Task: estimate the DFT-PBEsol result for the (110) surface of quaternary Heusler CrFeCoGe (F-43m) (6.0 Å film) (remark: doubtful).
Answer: mean nearest-neighbour distance 2.368 angstrom, film thickness measured between the outermost atomic centers 4.312 angstrom and minimum interatomic distance 2.283 angstrom

Task: estimate the DFT-HSE06 result for the (010) facet of orthorhombic RbBa2TaO5 (Immm) (12.9 Å thick film).
Answer: mean nearest-neighbour distance 2.205 angstrom, film thickness measured between the outermost atomic centers 12.06 angstrom and minimum interatomic distance 1.927 angstrom

Q: What does DFT-PBEsol give for the (100) facet of monoclinic Zn2VO4 (C2/m) (5.1 Å thick film)?
A: The mean nearest-neighbour distance is 1.883 angstrom, the film thickness measured between the outermost atomic centers is 2.991 angstrom and the minimum interatomic distance is 1.881 angstrom.

Q: What does DFT-PBEsol give for a slab model of the (001) surface of Ir2RhAl8 (film thickness ~11 Å, plane indexed on the ordered lattice, Ga replacing the outermost Al atoms)?
A: The mean nearest-neighbour distance is 2.528 angstrom, the thickness excluding van der Waals radii is 9.570 angstrom and the nearest-neighbor distance between a substituted site and the rest of the film is 2.509 angstrom.

Task: estimate the DFT-r2SCAN result for the (010) facet of monoclinic Ba3Ag2Sn2 (C2/m) (12.4 Å thick film).
Answer: mean nearest-neighbour distance 3.093 angstrom, film thickness measured between the outermost atomic centers 10.10 angstrom and minimum interatomic distance 2.778 angstrom

Task: estimate the DFT-r2SCAN result for the (010) surface of W4Ni3 (Cm) (5.3 Å film).
Answer: mean nearest-neighbour distance 2.449 angstrom, film thickness measured between the outermost atomic centers 3.969 angstrom and minimum interatomic distance 2.345 angstrom

Task: estimate the DFT-r2SCAN result for the (010) facet of orthorhombic Sc6Au5Ga (Cmmm) (14.3 Å thick film).
Answer: mean nearest-neighbour distance 2.837 angstrom, film thickness measured between the outermost atomic centers 12.06 angstrom and minimum interatomic distance 2.775 angstrom

Task: estimate the DFT-r2SCAN result for the (010) facet of monoclinic Sr5AgO6 (C2/m) (10.5 Å thick film).
Answer: mean nearest-neighbour distance 2.363 angstrom, film thickness measured between the outermost atomic centers 8.636 angstrom and minimum interatomic distance 2.217 angstrom

Task: estimate the DFT-HSE06 result for the (110) facet of triclinic Na3LiWO5 (P-1) (8.7 Å thick film).
Answer: mean nearest-neighbour distance 2.001 angstrom, film thickness measured between the outermost atomic centers 7.079 angstrom and minimum interatomic distance 1.804 angstrom

Q: What does DFT-r2SCAN give for the (11-20) facet of rhombohedral Zr2B (R3m) (9.5 Å thick film)?
A: The mean nearest-neighbour distance is 2.416 angstrom, the film thickness measured between the outermost atomic centers is 8.121 angstrom and the minimum interatomic distance is 1.796 angstrom.

Task: estimate the DFT-HSE06 result for the (10-10) surface of MnSe (P63mc) (7.2 Å film) (remark: not the ground state).
Answer: mean nearest-neighbour distance 2.494 angstrom, film thickness measured between the outermost atomic centers 5.278 angstrom and minimum interatomic distance 2.453 angstrom

Q: What does DFT-HSE06 give for the (010) facet of orthorhombic SnGe2Se2Te (Cmc21) (9.1 Å thick film)?
A: The mean nearest-neighbour distance is 2.693 angstrom, the film thickness measured between the outermost atomic centers is 6.232 angstrom and the minimum interatomic distance is 2.448 angstrom.

Q: What does DFT-r2SCAN give for the (10-10) facet of hexagonal Mg2Ni3As (P63/mmc) (12.9 Å thick film)?
A: The mean nearest-neighbour distance is 2.462 angstrom, the film thickness measured between the outermost atomic centers is 11.59 angstrom and the minimum interatomic distance is 2.256 angstrom.

Q: What does DFT-r2SCAN give for the (11-20) facet of rhombohedral RhCo3Pt (R3m) (3.9 Å thick film)?
A: The mean nearest-neighbour distance is 2.377 angstrom, the film thickness measured between the outermost atomic centers is 2.768 angstrom and the minimum interatomic distance is 2.169 angstrom.

Task: estimate the DFT-PBEsol result for the (100) facet of orthorhombic NaNpCO5 (Pmn21) (4.9 Å thick film).
Answer: mean nearest-neighbour distance 1.594 angstrom, film thickness measured between the outermost atomic centers 6.982 angstrom and minimum interatomic distance 1.244 angstrom

Task: estimate the DFT-r2SCAN result for the (110) facet of tetragonal LaCoPdP2 (P4/nmm) (4.1 Å thick film).
Answer: mean nearest-neighbour distance 2.378 angstrom, film thickness measured between the outermost atomic centers 2.780 angstrom and minimum interatomic distance 2.158 angstrom